DFT results

Crystal & System & Theory & Remark & Result \\
\hline
TiN(111) whose next N layer is entirely O, with one O in three carrying H, and with the surface product of O-H* + WCl$_{5}$ → O-WCl$_{4}$* + HCl & reaction WCl4* + H2 → WHCl3* + HCl, surface cell area 0.93 nm² & r2SCAN+rVV10 & not checked against measurements; the precursor's own reaction is doubtful & reaction energy from the separated reactants to the adsorbed products 0.87 eV; overall reaction energy, separated reactants to separated products 1.24 eV; byproduct desorption energy, E$_{des}$ 0.37 eV \\
amorphous HfO$_{2}$ surface with an OH density of 6.7 nm⁻² and chemisorbed O-Co(C$_{5}$H$_{5}$)* formed when cobaltocene reacts at O-H* and releases CpH & H2 adsorbed, surface cell area 1.19 nm² & transition-state theory on HSE06-D3(BJ)//r2SCAN+rVV10 & not checked against measurements; one patch of a glass that a learned potential made; the precursor's own reaction is doubtful; the reference surface relaxed to a lower form & Arrhenius desorption activation energy of the intact molecule at 250 °C 0.00 eV; log10(k$_{des}$/s⁻¹) for molecular desorption at 150 °C 12.5; log10(k$_{des}$/s⁻¹) for molecular desorption at 250 °C 12.5; log10(k$_{des}$/s⁻¹) for molecular desorption at 350 °C 12.5; log10(k$_{des}$/s⁻¹) for molecular desorption at 450 °C 12.5 \\
bare (110) face of tungsten & tetrakis(dimethylamido)hafnium adsorbed on a full inhibitor layer of imidazole (bound by imidazole → C3H3N2* + ½ H2; 6.1 per nm²), less one molecule per cell,, surface cell area 1.48 nm² & transition-state theory on rev-vdW-DF2//r2SCAN+rVV10 & not checked against measurements; the inhibitors move aside, over an unknown barrier; with estimated vibrations & Arrhenius desorption activation energy of the intact molecule at 250 °C 0.91 eV; log10(k$_{des}$/s⁻¹) for molecular desorption at 150 °C 8.3; log10(k$_{des}$/s⁻¹) for molecular desorption at 250 °C 10.4; log10(k$_{des}$/s⁻¹) for molecular desorption at 350 °C 11.8 \\
a-SiO$_{2}$ with an OH site density of 4.1 sites/nm² & reaction Ru(PhEt)(Et-chd) → Ru(PhEt)* + Et-chd (Ru(PhEt)(Et-chd) = (1-ethyl-1,4-cyclohexadiene)(ethylbenzene)ruthenium) at a full inhibitor layer of (dimethylamino)trimethylsilane (bound by SiMe3(NMe2) + H* → SiC3H9* + C2H7N; 2.8 per nm²), lateral cell area 1.45 nm², under 10 Pa of gas & transition-state theory on rev-vdW-DF2//r2SCAN+rVV10 & not checked against measurements; a higher saddle may lie on the way; from a constrained structure, not a true saddle; one patch of a glass that a learned potential made; the constraint may raise the top; the slab has a lower form; the true top may be higher; with estimated vibrations & log10 of the reaction probability per surface collision at 250 °C -41.4 \\